DFT results

Crystal  Symmetry  Functional  Result
Ca3Th2ZrN6  C2/m  r2SCAN  r²SCAN energy gap without spin-orbit interaction 1.31 eV
Cs2BaP2O7  P21/c, no. 14  r2SCAN  average Bader volume of Cs 35.2 Å^3; average Bader volume of Ba 25.4 Å^3; average Bader volume of P 2.9 Å^3; average Bader volume of O 17.6 Å^3